First-principles data

Compound; System; Theory; Remark; Result
Co grown pseudomorphically on Rh(110); -; r2SCAN+rVV10; -; misfit strain εm, fcc (110) reference at equal volume per atom (tensile positive) 8.9 %
a-InGaZnO₄ (low density, 5.24 g/cc); "O atom (bonded to 2 In and 1 Zn; to 2 In and 2 Zn without the defect; 3.72 Å from the defect) at an O vacancy holding two H (charge 0; as two H on metals; the missing O was bonded to 2 In and 2 Zn; nearest metals Zn at 2.1 Å, In at 2.2 Å, Zn at 2.6 Å, In at 3.2 Å and Ga at 3.4 Å)"; DFT-r2SCAN; "not checked against measurements; a learned potential made the glass; includes a lasting rearrangement of the glass; with the core hole its sign may differ"; "ΔEB(O 1s, initial state) with respect to the pristine-film O average -0.04 eV; defect-induced initial-state shift in the O 1s binding energy of the same atom -0.53 eV"
Ru(0001)-(1×1)-H with H in all fcc hollows; "Sn atom (in C6H18N3Sn; bonded to 3 N, and to Ru of the surface) of reacted Sn(NMe2)4 (split into C6H18N3Sn (on Ru) and C2H7N (with H from the slab, with no bond to the surface)), surface coverage 0.99 nm⁻²"; RPBE ΔSCF on r2SCAN+rVV10 geometries; "its lab check passed, but had no case like this; its calibration, in a metal, may not carry over; other products may be lower"; binding energy Eb of the tin 3d5/2 level with respect to the Fermi energy after calibration to one experimental line 485.21 eV
NH₂- and H-covered GaN(101̄0), each outermost Ga bearing one NH₂ and each outermost N one H; reaction NH2* + aniline → NHPh* + NH3 (surface group's replacement), lateral cell area of 0.99 nm²; r2SCAN+rVV10; -; length of the newly formed Ga-N bond in the product 1.90 Å
(0001) surface of β-Si₃N₄ bearing 6.0 NH₂ and 6.0 NH per square nanometer; "band of the antisymmetric N-H stretch of NH2 bonded to Mo (mixed with the antisymmetric N-H stretch of NH2 bonded to Si; one mode per cell) at the reacting site after the step N-MoF5* + NH3 → N-MoF4(NH2)* + HF (earlier: MoF6 binds at N-H and loses F as HF; one surface proton had also moved), A_cell = 1.5 nm²"; r2SCAN+rVV10; the product may have lower forms; "average length of the bonds undergoing the stretching vibration 1.011 Å; longitudinal Cartesian force constant between the bonded atoms 42.4 eV/Å²"
amorphous In-Ga-Zn oxide (In:Ga:Zn = 1:3:6); "O atom (neighbours Ga at 1.90 Å (which has 4 O), Zn at 1.96 Å (3 O), Zn at 2.03 Å (5 O), Zn at 2.07 Å (3 O); 2.93 Å from the defect) at an O vacancy (charge 0; the missing O was bonded to 1 Ga and 3 Zn; nearest metals Ga at 1.6 Å, Zn at 1.6 Å, Zn at 1.9 Å, Zn at 2.5 Å and Zn at 3.3 Å)"; LAK on r2SCAN geometries; "such values missed their lab check; a learned potential made the glass"; "NQCC C_Q for ¹⁷O 2.99 MHz; quadrupolar asymmetry parameter ηQ 0.76"
t-Hf₀.₅Zr₀.₅O₂:Ga (P42/nmc) with 12.5% Ga on the cation sublattice and 3.12% charge-compensating V_O on the O sublattice; 0 GPa, Hf₁₄Zr₁₄Ga₄O₆₂ quasirandom supercell, single configuration; DFT-HSE06; "not checked against measurements; the tetragonal cell is distorted, and is tetragonal only on average"; ⟨ε∞⟩ 4.45
C at the Σ5 (001) twist grain boundary in fcc Rh; interstitial, 1.38 solute atoms per nm²; r2SCAN + Landauer transport; "this method missed its lab check on pure metals' clean boundaries; may not be converged"; "added area-specific resistance vs. the undoped boundary 0.028 fΩ m²; specific resistance 0.426 fΩ m²; 1 − T̄ (T̄ = mean electron transmission probability) 50.4 %; Landauer conductance per unit area 1.182 ×10¹⁵ S/m²"